{"formula": "TaC", "sg": "Fm-3m", "case": "Ge migration by the vacancy mechanism, on C's site, paired with a vacancy of C", "xc": "RPBE on r2SCAN geometries", "remark": "the same calculation in r2SCAN missed its lab check", "Q at fixed vacancy concentration [eV]": 3.47}
{"formula": "cubic nickel monoaluminide", "sg": "Pm-3m, no. 221", "case": "nitrogen-oxygen complex with each atom occupying its own nickel vacancy in an off-centre position, CsCl-type, 108-site supercell, N–O separation 2.72 Å, lattice-site separation 2.86 Å, no shared host neighbors, N coordinated to 1 Ni and 4 Al, O to 4 Al", "xc": "DFT-r2SCAN", "relaxation volume difference ΔΩ_rel (pair minus sum of isolated defects) [Å3]": -2.6, "largest shift in position of any host atom [Å]": 0.32, "partial charge on nitrogen from Bader analysis [e]": -2.22, "closest N-Ni contact [Å]": 1.90, "displacement of N from the ideal lattice site [Å]": 1.28, "partial charge on oxygen from Bader analysis [e]": -1.79}
{"formula": "CH2NH2* → CHNH2* + H* on the N-terminated ε-TaN(10-11) surface", "xc": "optB88-vdW//rev-vdW-DF2", "remark": "not checked against measurements", "ΔEr (each adsorbed species calculated separately) [eV]": -0.56}
{"formula": "germanium-doped ZrO2, antipolar orthorhombic phase (Pbca), dopant concentration 6.25% of cation sites", "case": "in-plane lattice fixed to the polar phase's (111) plane at -3% biaxial strain, most stable orientation of this phase, one Zr30Ge2O64 special quasirandom structure", "xc": "HSE06 on r2SCAN+rVV10 geometries", "remark": "not checked against measurements", "calculated band gap (counting any defect levels) [eV]": 5.1}
{"formula": "an isolated pair of neutral Cu and Bi atoms", "case": "lowest electronic state found, classical scattering by the repulsive part of the potential, by centre-of-mass energy", "xc": "scalar-relativistic MP2", "remark": "not checked against measurements", "MTCS at 100 eV [Å²]": 4.73, "MTCS at 300 eV [Å²]": 3.09}
{"formula": "MoSi2", "sg": "I4/mmm", "case": "free-standing 1.28 nm diameter [001] nanowire, 75 atoms per repeat, as Mo25Si50", "xc": "RPBE on rescaled r2SCAN geometries", "remark": "not checked against measurements", "energy ΔE above the bulk crystalline phase (T = 0 K) [eV/atom]": 0.556, "excess energy per unit nominal surface area at 0 K [J m⁻²]": 2.09}
{"formula": "pristine (100) surface of TiN", "case": "reaction Ru(tmm)(CO)3 → Ru(tmm)(CO)2* + CO* (Ru(tmm)(CO)3 = tricarbonyl(trimethylenemethane)ruthenium) at a full inhibitor layer of 1,2,4-triazole (bound by triazole → C2H2N3* + ½ H2; 5.6 per nm²), less one molecule per cell,, surface cell area 1.78 nm²", "xc": "r2SCAN+rVV10", "remark": "not checked against measurements; its electronic state is in doubt", "final-state energy with products adsorbed, relative to reactants at infinite separation [eV]": -0.39}
{"formula": "aqueous-phase scission of the Si-C linkage by HF2⁻ in the Si(OH)F2-CH3 cluster representing an organosilicate low-κ dielectric", "case": "plus 3 explicit H2O, etchant conc. 1 M, proceeding associatively", "xc": "r2SCAN-D4/SMD//B3LYP-D4", "remark": "this method missed its lab check; the change with temperature is unreliable; B3LYP-D4 and ωB97M-V disagree, so the saddle may be misplaced", "log10 k (Eyring, per bond, k in s⁻¹, 80 °C, 1 M etchant)": -4.7}
{"formula": "dried a-SiO2 with strained, exposed Si atoms and 1.4 free OH groups per nm²", "case": "surface O atom (bonded to H and Si; donating an H bond to O; 2.5 Å below the adsorbate-free surface's top heavy atom) beside reacted EtCOOH (split into C3H5O2 (on Si) and H (on O)), surface coverage 0.69 nm⁻²", "xc": "r2SCAN+rVV10", "remark": "one small patch, and a learned potential made the glass; the surface is metastable, as it has a lower form; other products may be lower", "d(O–H) [Å]": 0.97, "d(O–Si) [Å]": 1.61, "H···O hydrogen-bond length (as donor) [Å]": 1.73}
{"formula": "cubic tungsten", "sg": "Im-3m, no. 229", "case": "freestanding [100]-oriented nanowire, 0.76 nm in diameter,, 9 atoms/cell", "xc": "DFT-r2SCAN", "electronic density of states at the Fermi energy, N(EF) [states/(eV atom)]": 1.26}
{"formula": "polar orthorhombic (space group No. 29) HfO2 with Ce on 6.25% of cation sites, the dopants arranged to fill adjacent cation planes normal to c in turn", "case": "supercell of Hf30Ce2O64, σij = 0 for all components", "xc": "DFT (LDA)", "a-axis lattice constant [Å]": 5.201, "lattice constant b [Å]": 5.008, "cell parameter c [Å]": 5.025}
{"formula": "gaseous Zr(NCO)(OMe)3", "case": "name: (isocyanato)trimethoxozirconium", "xc": "ωB97X-D3(BJ)", "zero-point vibrational energy [eV]": 3.760}